We ran r2SCAN+rVV10 on InB3N3Sb (Pmm2) (at a pressure of 8 GPa) (remark: doubtful) and found that its density of states N(E) averaged over approximately E_F ± 0.2 eV is 0.227 states/eV per atom.